DFT results

C on O's site in beta-Ga2O3 in C2/m was studied in HSE06 (remark: C_O(+5) may not be converged), where its transition level above valence band (+5/+4) equals 0.52 eV and its transition level below conduction band (+5/+4) equals 3.66 eV.
Within HSE06, the (010) surface of Y2WO6 in P212121 (ending in Y over O, from the bulk band edges) is found to have an ionization energy of 7.99 eV.